Calculated properties

crystal	case	theory	remark	result
gaseous SnOBr⁻	singlet, anion of: bromooxotin	ωB97X-D3(BJ)	-	zero-point energy 0.070 eV
gaseous Ta(OMe)5⁻	doublet, anion of: pentamethoxotantalum	ωB97X-D3(BJ)	the ion is at best metastable	zero-point energy 5.617 eV
gaseous AlCl2(SH)⁺	doublet, cation of: dichloro(sulfanyl)aluminium	ωB97X-D3(BJ)	-	zero-point energy 0.327 eV; lowest harmonic wavenumber 51 cm-1; highest harmonic wavenumber 2674 cm-1
gaseous Mo(EtCp)2H	name: bis(ethylcyclopentadienyl)hydridomolybdenum	ωB97X-D3(BJ)	-	zero-point energy 7.946 eV
gaseous Al(MeCp)Me2	name: dimethyl(methylcyclopentadienyl)aluminium	ωB97X-D3(BJ)	-	zero-point energy 5.007 eV
gaseous SeMe(iPr)⁻	doublet, in loosely held pieces, anion of: isopropyl(methyl)selenium	ωB97X-D3(BJ)	the ion is at best metastable	zero-point energy 3.421 eV
gaseous ZrF4(C2H4)⁻	doublet, anion of: (ethylene)tetrafluorozirconium	ωB97X-D3(BJ)	-	zero-point energy 1.597 eV
gaseous TiCl3(OMe)⁺	doublet, cation of: trichloro(methoxo)titanium	ωB97X-D3(BJ)	-	zero-point energy 1.262 eV
gaseous HfS	name: hafnium monosulfide	ωB97X-D3(BJ)	-	zero-point energy 0.035 eV; harmonic wavenumber 560 cm-1
gaseous Si(SH)3	name: tris(sulfanyl)silicon	ωB97X-D3(BJ)	-	zero-point energy 0.822 eV; lowest harmonic wavenumber 126 cm-1; highest harmonic wavenumber 2743 cm-1
gaseous FeI2(CO)4⁺	doublet, rearranged, cation of: tetracarbonyldiiodoiron	ωB97X-D3(BJ)	-	zero-point energy 0.997 eV
gaseous GeMe(NMe2)	name: (dimethylamido)(methyl)germanium	ωB97X-D3(BJ)	-	zero-point energy 3.236 eV